First-principles data

- Pd1 Rh3 [P4/mmm, #123]: DFT-r2SCAN density 12.29 g/cm³, energy above competing phases 50 meV/atom, cohesive energy 5.06 eV/atom, states at Fermi level 1.44 per eV per atom
- Hf1 Si2 Zr3 [Fmm2, #42]: r2SCAN+rVV10 density 7.39 g/cm³, cohesive energy 6.54 eV/atom, states at Fermi level 0.429 per eV per atom
- As1 Cr7 Mg16 N24 [Pm, #6]: DFT-r2SCAN density 3.42 g/cm³, energy above competing phases 23 meV/atom, cohesive energy 4.36 eV/atom
- Hf1 N1 Ti1 Zn1 [P6_3mc, #186]: DFT-r2SCAN density 8.86 g/cm³, energy above competing phases 123 meV/atom, cohesive energy 5.38 eV/atom, states at Fermi level 0.41 per eV per atom
- Bi1 Pd1 [P6_3/mmc, #194]: DFT-r2SCAN density 11.55 g/cm³, energy above competing phases -47 meV/atom, cohesive energy 3.48 eV/atom, states at Fermi level 0.42 per eV per atom [measured: density = 11.88 g/cm³ (sobolevskite, X-ray density)]
- Mg1 N2 Zr1 [I4_1/amd, #141]: DFT (LDA) density 5.41 g/cm³, energy above competing phases -81 meV/atom
- In5 Pd2 Sc4 [Pbam, #55]: DFT-r2SCAN density 6.89 g/cm³, energy above competing phases 54 meV/atom, cohesive energy 3.94 eV/atom, states at Fermi level 0.56 per eV per atom
- Ca2As2O7 [P-1]: DFT-r2SCAN density 3.83 g/cm³, energy above competing phases 16 meV/atom, cohesive energy 4.97 eV/atom
- Ag3 Pm1 Te3 [R-3, #148]: r2SCAN+rVV10 density 7.28 g/cm³, energy above competing phases 8 meV/atom
- Al16 C21 Ta8 [Cm, #8], no spin: DFT-r2SCAN density 7.01 g/cm³, cohesive energy 6.49 eV/atom, states at Fermi level 0.192 per eV per atom
- In12V3TcO28 [Imm2]: DFT-r2SCAN density 6.48 g/cm³, energy above competing phases 69 meV/atom, cohesive energy 4.86 eV/atom
- O24 Ti7 Zr5 [Pc, #7]: DFT-r2SCAN density 5.05 g/cm³, energy above competing phases 13 meV/atom, cohesive energy 7.08 eV/atom
- Au1 Hf3 N1 [Cmcm, #63]: DFT-r2SCAN density 14.78 g/cm³, energy above competing phases -63 meV/atom, cohesive energy 6.63 eV/atom, states at Fermi level 0.53 per eV per atom
- Bi12 Cs1 Pd4 [Im-3, #204]: r2SCAN+rVV10 density 10.41 g/cm³, energy above competing phases -3 meV/atom, cohesive energy 3.12 eV/atom, states at Fermi level 0.53 per eV per atom
- B4 Co5 Mg2 [Pbam, #55]: DFT-r2SCAN density 6.22 g/cm³, energy above competing phases 31 meV/atom, cohesive energy 4.90 eV/atom, states at Fermi level 0.26 per eV per atom
- ZrNbRh6 [P63/mmc]: DFT-r2SCAN density 11.25 g/cm³, energy above competing phases 13 meV/atom, cohesive energy 6.24 eV/atom, states at Fermi level 0.71 per eV per atom